Computed values

## GaAl4N2As3 [R3m], -0.75% biaxial strain in the (0001) plane
PBEsol results
volume: 17.2 Å³/atom

## C₃Si₂Ta [No. 119]
SevenNet-l3i5 (machine-learned potential) results
formation energy: -0.06 eV/atom

## Al₄AsP₃ [No. 115], +2% biaxial strain in the (001) plane
PBEsol on HSE06 bands + spin-orbit coupling results
electron mobility at 300 K (in the strained plane, on average): 706.5 cm²/(V s)
hole mobility at 300 K (mean over directions): 228.8 cm²/(V s)
hole mobility at 300 K (normal to the strained plane): 293.6 cm²/(V s)

## HfTiRu2 [Fm-3m], +2.4% biaxial strain in the (001) plane, other dimensions held
HSE06 results
lowest optical phonon at the zone centre (negative if imaginary): 161.9 cm⁻¹